Calculated properties

compound & symmetry & theory & density [g/cm³] & energy above competing phases [meV/atom] & cohesive energy [eV/atom] & states at Fermi level [per eV per atom] \\
\hline
CaMg2Au4 & I4/mmm & r²SCAN & 10.62 & 5 & 3.41 & 0.27 \\